Calculated properties

At the transition-state theory on rev-vdW-DF2//r2SCAN+rVV10 level, GaCl3 adsorbed on amorphous HfO$_{2}$ surface bearing 6.7 OH groups per nm² (1.19 nm² surface unit cell) (remark: not checked against measurements; includes a surface proton's move; one patch of a glass that a learned potential made) shows an Arrhenius activation energy for molecular desorption (250 °C) of 1.96 eV, a base-10 logarithm of the rate constant for desorption of the intact molecule in s⁻¹ at 150 °C of -6.0, a base-10 logarithm of the rate constant for desorption of the intact molecule in s⁻¹ at 250 °C of -1.5, a base-10 logarithm of the rate constant for desorption of the intact molecule in s⁻¹ at 350 °C of 1.5 and a base-10 logarithm of the rate constant for desorption of the intact molecule in s⁻¹ at 450 °C of 3.6.
According to transition-state theory on optB88-vdW//r2SCAN+rVV10, bis(cyclopentadienyl)cobalt adsorbed on bare Mo(110) slab (1.12 nm² surface unit cell) (remark: not checked against measurements; crowded by its periodic images; the adsorbed molecule has a nearly broken bond) has an Arrhenius activation energy for molecular desorption (250 °C) of 4.13 eV, a base-10 logarithm of the rate constant for desorption of the intact molecule in s⁻¹ at 150 °C of -29.1, a base-10 logarithm of the rate constant for desorption of the intact molecule in s⁻¹ at 250 °C of -19.6, a base-10 logarithm of the rate constant for desorption of the intact molecule in s⁻¹ at 350 °C of -13.3 and a base-10 logarithm of the rate constant for desorption of the intact molecule in s⁻¹ at 450 °C of -8.7.
At the transition-state theory on optB88-vdW//r2SCAN+rVV10 level, bis(N,N'-diisopropylacetamidinato)manganese adsorbed on a full inhibitor layer of (dimethylamino)trimethylsilane (bound by SiMe3(NMe2) + H* → SiC3H9* + C2H7N; 2.8 per nm²) on amorphous SiO2 with 4.1 OH per nm² (1.45 nm² cell) (remark: not checked against measurements; one patch of a glass that a learned potential made; the slab has a lower form; with estimated vibrations) shows an Arrhenius activation energy for molecular desorption (250 °C) of 1.18 eV, a base-10 logarithm of the rate constant for desorption of the intact molecule in s⁻¹ at 150 °C of 5.9, a base-10 logarithm of the rate constant for desorption of the intact molecule in s⁻¹ at 250 °C of 8.6 and a base-10 logarithm of the rate constant for desorption of the intact molecule in s⁻¹ at 350 °C of 10.4.
According to transition-state theory on rev-vdW-DF2//r2SCAN+rVV10, RuO4 adsorbed on bare Ru(10$\bar{1}$0) slab (0.92 nm² surface unit cell) (remark: this method missed its lab check on desorption; a bond of the adsorbed molecule is much longer than in the gas; its electronic state is in doubt; r2SCAN+rVV10's magnetism here may be an artefact) has an Arrhenius activation energy for molecular desorption (250 °C) of 7.08 eV, a base-10 logarithm of the rate constant for desorption of the intact molecule in s⁻¹ at 150 °C of -66.5, a base-10 logarithm of the rate constant for desorption of the intact molecule in s⁻¹ at 250 °C of -50.3, a base-10 logarithm of the rate constant for desorption of the intact molecule in s⁻¹ at 350 °C of -39.4 and a base-10 logarithm of the rate constant for desorption of the intact molecule in s⁻¹ at 450 °C of -31.5.
At the transition-state theory on r2SCAN+rVV10 level, pentakis(dimethylamido)tantalum adsorbed on a full inhibitor layer of aniline (bound by aniline → C6H6N* + ½ H2; 2.7 per nm²) on bare W(110) (1.48 nm² cell) (remark: not checked against measurements; with estimated vibrations) shows an Arrhenius activation energy for molecular desorption (250 °C) of 0.91 eV, a log10 of the prefactor of molecular desorption in s⁻¹ at 250 °C of 19.6, a base-10 logarithm of the rate constant for desorption of the intact molecule in s⁻¹ at 150 °C of 8.7, a base-10 logarithm of the rate constant for desorption of the intact molecule in s⁻¹ at 250 °C of 10.8 and a base-10 logarithm of the rate constant for desorption of the intact molecule in s⁻¹ at 350 °C of 12.2.
At the transition-state theory on optB88-vdW//r2SCAN+rVV10 level, bis(acetylacetonato)dicarbonylruthenium adsorbed on a full inhibitor layer of bis(dimethylamino)dimethylsilane (bound by SiMe2(NMe2)2 → SiC4H12N* + C2H6N*; 1.1 per nm²), less one molecule per cell, on bare TiN(100) (1.78 nm² cell) (remark: not checked against measurements; with estimated vibrations) shows an Arrhenius activation energy for molecular desorption (250 °C) of 4.12 eV, a base-10 logarithm of the rate constant for desorption of the intact molecule in s⁻¹ at 150 °C of -27.0, a base-10 logarithm of the rate constant for desorption of the intact molecule in s⁻¹ at 250 °C of -17.6 and a base-10 logarithm of the rate constant for desorption of the intact molecule in s⁻¹ at 350 °C of -11.3.
According to transition-state theory on rev-vdW-DF2//r2SCAN+rVV10, HfCl4 adsorbed on a full inhibitor layer of pinacolborane (bound by HBpin → BC6H12O2* + ½ H2; 2.7 per nm²), less one molecule per cell, on bare Cu(111) (1.48 nm² cell) (remark: not checked against measurements; the inhibitors move aside, over an unknown barrier; with estimated vibrations) has an Arrhenius activation energy for molecular desorption (250 °C) of 1.03 eV, a base-10 logarithm of the rate constant for desorption of the intact molecule in s⁻¹ at 150 °C of 4.5, a base-10 logarithm of the rate constant for desorption of the intact molecule in s⁻¹ at 250 °C of 6.9 and a base-10 logarithm of the rate constant for desorption of the intact molecule in s⁻¹ at 350 °C of 8.5.
According to transition-state theory on HSE06-D3(BJ)//r2SCAN+rVV10, GaCl3 adsorbed on a full inhibitor layer of aniline (bound by aniline + OH* → C6H6N* + H2O; 4.5 per nm²), less one molecule per cell, on amorphous Al$_{2}$O$_{3}$ surface bearing 7.2 OH groups per nm² (1.11 nm² surface unit cell) (remark: not checked against measurements; it binds more strongly between the inhibitors; one patch of a glass that a learned potential made; rates may be too high at low temperature; the slab has a lower form; with estimated vibrations) has an Arrhenius activation energy for molecular desorption (250 °C) of 1.26 eV, a base-10 logarithm of the rate constant for desorption of the intact molecule in s⁻¹ at 150 °C of 3.5, a base-10 logarithm of the rate constant for desorption of the intact molecule in s⁻¹ at 250 °C of 6.4 and a base-10 logarithm of the rate constant for desorption of the intact molecule in s⁻¹ at 350 °C of 8.3.